Relaxed structures from a DFT study of the aqueous equilibrium [Ti(H2O)6]³⁺ + C4H4O6²⁻ ⇌ [Ti(C4H4O6)(H2O)4]⁺ + 2 H2O; ligand, in any protonation state: L-tartrate

They can include metastable forms and fragments. Learned potentials proposed many of the starting structures.

A dissolved species (4 C, 12 H, 10 O and 1 Ti atoms, charge +1, doublet), relaxed in B3LYP-D4 in a continuum of water:
27
pbc="F F F"
Ti -0.615 -1.221 0.007
O -1.827 0.268 0.795
C -1.611 1.467 0.381
O -2.21 2.479 0.759
C -0.483 1.55 -0.673
O -0.075 0.253 -0.999
C 0.688 2.382 -0.122
O 1.174 1.816 1.09
C 1.812 2.435 -1.161
O 1.665 2.926 -2.263
O 2.967 1.902 -0.787
H -0.875 2.076 -1.561
H 0.343 3.414 0.042
O -1.384 -2.526 1.53
O 0.656 -2.659 -0.853
O -2.171 -1.998 -1.172
O 0.862 -0.852 1.513
H 1.07 0.115 1.496
H 0.488 -3.129 -1.686
H -1.844 -3.352 1.309
H -3.11 -1.884 -0.952
H 1.279 2.501 1.768
H 1.711 -1.314 1.422
H -2.096 -2.803 -1.71
H 1.605 -2.737 -0.661
H -0.894 -2.683 2.353
H 2.874 1.573 0.134

A dissolved species (4 C, 12 H, 10 O and 1 Ti atoms, charge +1, doublet), relaxed in B3LYP-D4 in a continuum of water:
27
pbc="F F F"
Ti -1.674 0.755 0.478
O -0.145 0.973 1.838
C 1.102 0.789 1.607
O 2.007 0.863 2.443
C 1.452 0.433 0.15
O 0.254 0.496 -0.63
C 2.057 -0.975 0.077
O 1.169 -1.946 0.616
C 2.393 -1.341 -1.373
O 3.079 -0.635 -2.083
O 1.891 -2.488 -1.804
H 2.185 1.16 -0.225
H 3.008 -0.97 0.631
O -3.107 0.882 1.607
O -1.496 -1.364 0.64
O -2.574 0.527 -1.41
O -1.487 2.814 -0.002
H 0.392 0.987 -1.455
H 1.559 -2.364 1.4
H 1.367 -2.894 -1.079
H -3.288 0.5 2.479
H -1.978 -1.92 0.008
H -0.563 -1.694 0.656
H -2.623 1.245 -2.063
H -2.532 -0.307 -1.907
H -0.687 3.298 0.262
H -1.761 3.175 -0.861

A dissolved species (4 C, 14 H, 11 O and 1 Ti atoms, charge +1, doublet), relaxed in B3LYP-D4 in a continuum of water:
30
pbc="F F F"
Ti 1.818 1.031 0.681
O 1.334 -0.025 -0.95
C 0.76 -1.093 -1.368
O 1.342 -2.144 -1.654
C -0.774 -1.043 -1.544
O -1.328 0.255 -1.409
C -1.459 -1.968 -0.52
O -1.225 -1.575 0.817
C -2.963 -2.011 -0.777
O -3.271 -2.581 -1.933
O -3.771 -1.556 0.006
H -0.985 -1.447 -2.547
H -1.056 -2.982 -0.663
O 1.013 -0.517 1.897
O 2.196 2.723 -0.58
O 3.586 0.527 0.892
O -0.289 1.735 0.589
O 1.876 2.343 2.375
H -0.777 1.2 -0.09
H 1.382 2.125 3.182
H 1.846 2.709 -1.486
H 4.027 -0.215 0.452
H 0.202 -0.955 1.527
H -1.13 0.774 -2.204
H -1.975 -1.033 1.122
H -0.808 1.687 1.407
H 0.828 -0.325 2.83
H 1.799 3.305 2.258
H -4.239 -2.565 -2.071
H 2.041 3.62 -0.242

A dissolved species (4 C, 14 H, 11 O and 1 Ti atoms, charge +1, doublet), relaxed in B3LYP-D4 in a continuum of water:
30
pbc="F F F"
Ti 0.758 -0.877 0.451
O -1.153 -1.763 0.179
C -1.938 -1.249 -0.695
O -3.09 -1.629 -0.942
C -1.297 -0.066 -1.439
O 0.042 0.025 -1.068
C -2.063 1.232 -1.111
O -2.142 1.372 0.297
C -1.365 2.399 -1.806
O -1.331 2.503 -3.018
O -0.805 3.269 -0.975
H -1.398 -0.239 -2.525
H -3.071 1.16 -1.551
O 2.463 0.288 -0.502
O 2.46 -0.806 1.935
O 0.001 0.651 1.748
O 0.359 -2.278 2.118
O 1.677 -2.545 -0.475
H -2.744 2.095 0.533
H -0.384 3.988 -1.485
H 3.019 0.873 0.037
H 2.055 0.853 -1.179
H 3.289 -1.213 1.632
H 2.709 0.074 2.263
H -0.801 1.045 1.315
H 0.601 1.392 1.932
H 0.73 -2.047 2.985
H -0.585 -2.463 2.247
H 1.364 -3.449 -0.312
H 2.64 -2.594 -0.59

A dissolved species with 12 outer waters (4 C, 36 H, 22 O and 1 Ti atoms, charge +1, doublet), relaxed in B3LYP-D4 in a continuum of water:
63
pbc="F F F"
Ti -0.449 -0.695 -0.21
O -1.546 1.03 0.294
C -1.113 2.152 -0.158
O -1.635 3.257 0.042
C 0.178 2.02 -0.989
O 0.445 0.661 -1.185
C 1.327 2.731 -0.243
O 1.55 2.186 1.042
C 2.625 2.642 -1.047
O 2.73 3.003 -2.2
O 3.658 2.137 -0.375
H 0.027 2.54 -1.95
H 1.077 3.803 -0.172
O -1.683 -1.606 1.248
O 0.606 -2.437 -0.661
O -1.813 -1.314 -1.637
O 0.98 -0.392 1.414
H 1.264 0.56 1.345
H 0.431 -2.869 -1.539
H -1.541 -2.589 1.299
H -2.807 -1.232 -1.558
H 1.195 2.796 1.764
H 1.792 -0.932 1.257
H -1.566 -2.058 -2.233
H 1.563 -2.476 -0.399
H -1.547 -1.241 2.158
H 3.345 1.941 0.539
O 1.13 -2.038 -4.807
H 1.567 -1.373 -4.208
H 1.851 -2.587 -5.151
O -4.413 -0.938 -1.312
H -4.43 -0.422 -0.467
H -4.907 -1.751 -1.123
O 2.167 -0.176 -3.156
H 1.525 0.142 -2.479
H 2.979 -0.368 -2.643
O -0.405 -3.245 -2.974
H 0.141 -2.882 -3.726
H -0.611 -4.165 -3.196
O 2.99 -2.001 0.43
H 3.582 -1.499 -0.184
H 3.55 -2.641 0.894
O 4.354 -0.491 -1.379
H 4.371 0.433 -1.064
H 5.264 -0.696 -1.644
O -1.547 2.381 3.857
H -2.291 2.617 3.251
H -1.363 1.428 3.706
O -4.148 0.575 0.984
H -3.19 0.731 0.795
H -4.155 -0.042 1.733
O -0.862 -0.323 3.481
H -0.695 -0.794 4.312
H -0.016 -0.348 2.982
O -3.513 3.181 2.066
H -2.877 3.278 1.316
H -3.993 2.362 1.834
O -0.91 -4.171 1.123
H -1.494 -4.789 0.658
H -0.278 -3.858 0.446
O 0.566 3.727 2.889
H -0.21 3.238 3.287
H 1.177 3.889 3.624

A dissolved species with 12 outer waters (4 C, 36 H, 22 O and 1 Ti atoms, charge +1, doublet), relaxed in B3LYP-D4 in a continuum of water:
63
pbc="F F F"
Ti -0.879 -0.514 -0.666
O -2.073 1.108 -0.119
C -1.645 2.277 -0.415
O -2.174 3.34 -0.054
C -0.346 2.266 -1.245
O -0.029 0.933 -1.545
C 0.77 2.967 -0.44
O 1.035 2.32 0.788
C 2.07 3.029 -1.245
O 2.153 3.492 -2.363
O 3.132 2.538 -0.608
H -0.512 2.851 -2.166
H 0.458 4.011 -0.271
O -2.149 -1.504 0.714
O 0.272 -2.212 -1.13
O -2.17 -1.221 -2.183
O 0.46 -0.241 1.023
H 0.742 0.716 0.99
H 0.217 -2.538 -2.067
H -2.085 -2.489 0.715
H -2.926 -1.809 -1.902
H 0.685 2.833 1.591
H 1.288 -0.765 0.907
H -1.676 -1.757 -2.852
H 1.205 -2.23 -0.794
H -2.093 -1.166 1.641
H 2.821 2.25 0.284
O -1.721 -4.063 -0.022
H -1.494 -4.86 0.48
H -0.885 -3.732 -0.406
O -3.959 -3.058 -1.392
H -4.279 -3.596 -2.132
H -3.274 -3.605 -0.951
O 2.583 -1.732 0.109
H 3.158 -1.171 -0.469
H 3.169 -2.357 0.562
O 0.997 -1.359 -5.373
H 1.365 -0.728 -4.696
H 1.767 -1.816 -5.744
O 1.829 0.358 -3.485
H 1.132 0.579 -2.822
H 2.61 0.126 -2.942
O -0.929 -0.028 5.61
H -1.581 0.387 6.197
H -0.679 -0.854 6.056
O -0.447 -2.772 -3.626
H -0.672 -3.659 -3.943
H 0.085 -2.332 -4.347
O 0.159 3.451 2.946
H -0.808 3.242 2.931
H 0.528 2.845 3.635
O 1.169 1.636 4.769
H 1.58 2.035 5.551
H 0.452 1.063 5.124
O 3.907 -0.081 -1.616
H 3.893 0.837 -1.287
H 4.828 -0.255 -1.866
O -1.599 -0.031 2.918
H -1.424 -0.138 3.879
H -0.719 -0.042 2.491
O -2.475 2.648 2.739
H -2.242 1.692 2.74
H -2.578 2.883 1.794
